DFT results

The (010) surface of CsMgInAs2 (space group C2/m) (4.4 Å film) was studied in PBEsol, where its E$_{vac}$ − E$_{CBM}$ equals 2.9 eV. Within r2SCAN, a (10-11)-oriented surface of Ag1 As1 O3 (space group R-3, no. 148) (thickness t = 12.4 Å) is found to have an E$_{vac}$ − E$_{CBM}$ of 5.3 eV. Within TASK, the (001) surface of ScAsSe (space group Pnma) (4.5 Å film) is found to have an E$_{vac}$ − E$_{CBM}$ of 4.7 eV. A (001)-oriented surface of SC16 gallium(III) arsenide (thickness t = 10.4 Å) was studied in HSE06, where its E$_{vac}$ − E$_{CBM}$ equals 3.9 eV. Experiment gives GaAs (cubic, F-43m) an electron affinity of 4.07 eV. A (110)-oriented surface of strontium tungstate (space group Cmc2$_1$, no. 36) (thickness t = 11.2 Å) was studied in optB88-vdW (remark: doubtful: the cells may differ in a second way, such as a distortion that only some of them made, so their differences needn't come from the stated change), where its E$_{vac}$ − E$_{CBM}$ equals 3.1 eV. Within HSE12s, a free-standing 2D crystal of S8 Ti1 Zr3 (space group R-3m, no. 166) (1L) is found to have an E$_{vac}$ − E$_{CBM}$ of 5.4 eV. Within LDA, a (0001)-oriented surface of trigonal bismuth fluoride (thickness t = 3.6 Å) is found to have an E$_{vac}$ − E$_{CBM}$ of 5.3 eV. Within r2SCAN, a (101)-oriented surface of Ga2 In1 Te4 (space group I-42m, no. 121) (thickness t = 10.9 Å) is found to have an E$_{vac}$ − E$_{CBM}$ of 4.8 eV. A (010)-oriented surface of lithium aluminum selenide (space group Pna2$_1$, no. 33) (thickness t = 16.5 Å) was studied in PBEsol, where its E$_{vac}$ − E$_{CBM}$ equals 3.3 eV. A (100)-oriented surface of baddeleyite-type hafnia (thickness t = 5.0 Å) was studied in sX-LDA, where its E$_{vac}$ − E$_{CBM}$ equals 3.9 eV. Experiment gives HfO2 (phase not stated) an electron affinity of 2.5 eV. A (11-20)-oriented surface of Mg2 Pb1 S3 (space group P-3m1, no. 164) (thickness t = 5.7 Å) was studied in r2SCAN, where its E$_{vac}$ − E$_{CBM}$ equals 4.1 eV. The (001) surface of NaFeGe2O6 (space group C2/c) (5.3 Å film) was studied in WC (remark: not the ground state), where its E$_{vac}$ − E$_{CBM}$ equals 5.9 eV. Within HSE12, a (010)-oriented surface of tribarium tungstate (space group C2/m, no. 12) (thickness t = 9.1 Å) is found to have an E$_{vac}$ − E$_{CBM}$ of 2.3 eV. Within rMGGAC, a free-standing 2D crystal of Au2 Br1 I1 (remark: doubtful) is found to have an E$_{vac}$ − E$_{CBM}$ of 2.7 eV. A (11-20)-oriented surface of rocksaline MgMoN$_2$ (thickness t = 7.2 Å) was studied in HSE06, where its E$_{vac}$ − E$_{CBM}$ equals 3.1 eV. A thin (10-10)-oriented layer of Cr1 I6 Li1 Rb2 (approximately 14 Å thick, indexed in the ordered unit cell, with Br on the outermost I sites) was studied in HSE03, where its E$_{vac}$ − E$_{CBM}$ equals 3.8 eV.